1. β-Si3N4 (space group P63/m), Ga on Si's site, neutral, 1 unpaired electron: HSE06 (remark: its small supercell probably lowers the symmetry) on-site force constant of Ga along the softest direction 15.5 eV/Å², on-site IFC of Ga (intermediate axis) 25.7 eV/Å², on-site spring constant k_max of gallium in the direction of greatest stiffness 30.2 eV/Å²